Neutral antisite Pt on the Ni sublattice (site 2 of 2) in GaNi2Pt [#119] (32-site supercell) was studied in HSE06 hybrid DFT, where its N(E) within ~0.4 eV of EF equals 0.722 states/eV per atom.
Within r2SCAN meta-GGA, neutral antisite Pt on the Hf sublattice in ZnNiPtHf [#216] (32-site supercell) is found to have a N(E) within ~0.4 eV of EF of 0.551 states/eV per atom.
Within GGA-PBEsol, neutral antisite Ag on the In sublattice (8-fold site) in In3Ag [#221] (24-atom simulation cell, In-rich chemical potentials) (remark: doubtful) is found to have an E_f of -0.33 eV.
Al3Ti2Hf4C3 [#15] was studied in r²SCAN-L (remark: doubtful: it includes the strain energy of another functional's geometry), where its E_f equals -0.77 eV/atom.
Within PET-OMat-S (machine-learned potential), Zn3CoTi4 [#123] is found to have a C44 of 45.25 GPa, a Voigt-Reuss-Hill Poisson ratio ν_VRH of 0.375, a longitudinal wave velocity of the polycrystalline aggregate of 5.135 km/s, a transverse sound velocity vt of the polycrystalline aggregate of 2.299 km/s and a θD^el of 313.3 K.
Within mBEEF, a neutral N-site vacancy (site 1 of 3) in PbN3Cl [#11] (40-site supercell) is found to have a calculated largest gap near EF of 2.487 eV and a calculated electronic gap between occupied and empty levels of 0.611 eV.
Within GGA-PBEsol, the Ga4Mn5V (110) surface [#123] (4.0 Å thick layer) (remark: doubtful) is found to have a N(E) within ~0.2 eV of EF of 0.831 states/eV per atom, a degree of spin polarisation around EF of -48.95 % and a maximum local spin moment of 3.443 μ_B.
Within GGA-PBEsol, Zr6CI12 [#148] is found to have a calculated largest gap near EF of 0.942 eV and a calculated electronic gap between occupied and empty levels of 0.284 eV.
Within HSEsol, a neutral Pt vacancy (5-fold site) in Ca2TaPt3Ge4 [P-4m2] (30-atom cell) is found to have a N(E) within ~0.4 eV of EF of 0.320 states/eV per atom.
Co3IrRu3Ta [#115] was studied in GGA-PBEsol, where its N(E) within ~0.4 eV of EF equals 1.163 states/eV per atom.
A Cd dopant on a B site in c-boron phosphide (1 of 27 replaced) was studied in optB88-vdW (remark: doubtful), where its total spin moment ms of the cell equals 0.399 μ_B and its maximum local spin moment equals 0.036 μ_B.
Within PET-OMat-S (machine-learned potential), CoNiB2 [Pmc21] is found to have a transverse sound velocity vt of the polycrystalline aggregate of 4.030 km/s and a θD^el of 674.6 K.
Within r2SCAN meta-GGA, Sc2Hf2CoIrCu2 [P-4m2] is found to have a calculated VBM–CBM gap of 0.00 eV.
SbPS3 [#31] was studied in PBEsol+D3(BJ) (remark: doubtful: it includes the strain energy of another functional's geometry), where its E_f equals -0.28 eV/atom.
A Ni dopant on a Si site (site 3 of 3) in HP2-silicon disulfide [#14] (1 of 12 replaced) was studied in PBEsol+DMFT, where its maximum PM-phase persistent d-shell moment equals 0.000 μ_B and its largest instantaneous d-shell magnetic moment equals 0.955 μ_B.
Within PBEsol+DMFT, corundum-type titanium(III) oxide [#167] is found to have a maximum PM-phase persistent d-shell moment of 0.164 μ_B and a largest instantaneous d-shell magnetic moment of 1.329 μ_B.